According to r2SCAN ΔSCF on r2SCAN+rVV10 geometries, an N atom (bonded to 2 C and Ti, and to Si of the surface) of intact adsorbed Ti(NMe2)4 on F-terminated Si(100)-(2×1) (one F per dimer atom) (coverage = 0.85/nm2) (remark: not checked against measurements; partly dissociated, with a bond stretched by over 18%; at best metastable, as a reacted form is lower) has a ΔEB(N 1s) relative to N bound to 2 C and Ti in TDMAT vapor of 2.09 eV, an initial-state part of the N 1s shift (relative to N bonded to 2 C and Ti in gaseous Ti(NMe2)4) of 3.47 eV and a final-state (screening) part of the N 1s shift (relative to N bonded to 2 C and Ti in gaseous Ti(NMe2)4) of -1.38 eV.